First-principles data

crystal; symmetry; case; theory; result
SrMg4Zn; Pmma, #51; neutral Mg-on-Sr antisite, 48-site supercell, all Δμ = 0 relative to the elemental phases; PET-MAD-S 1.6 (machine-learned potential); E_f 1.10 eV
Fe2NiGa; I4/mmm, #139; -; GGA-PBEsol; "C12 216.8 GPa; C13 138.9 GPa; C33 265.9 GPa; C44 107.2 GPa; largest local magnetic moment (spin contribution) 2.187 μ_B; polycrystalline Poisson's ratio ν (Hill average) 0.370"
Ta3W3C2N4; P3m1, #156; neutral Ta vacancy defect (site 1 of 3), 48-atom host supercell; HSEsol; electronic density of states near the Fermi level (within about 0.4 eV) 0.163 states/eV per atom
Ca2TiPd3Sb4; C222, #21; -; AM05; "electronic density of states near the Fermi level (within about 0.4 eV) 0.491 states/eV per atom; spin polarisation near the Fermi level 4.67 %; largest local magnetic moment (spin contribution) 0.150 μ_B"